Y6C2NTe3(010) slab (C2/m), 16.9 Å thin film by DFT (LDA) (remark: doubtful) -> work function Φ 3.21 eV
AuCsSe3(001) slab (C2/c), 3.5 Å thin film by HISS+SOC -> conduction band minimum below the vacuum level 2.54 eV
Zr2CuNaF11 (P-1) by r²SCAN0 -> calculated gap between the highest occupied and lowest unoccupied levels 6.701 eV, max. atomic spin moment ms 0.880 μB
HfNbTi2O8 (Pmm2), F substituting for O (site 8 of 8), 1 in 16 by DFT-r2SCAN -> density of states within about 0.4 eV of the Fermi energy 0.297 states/eV per atom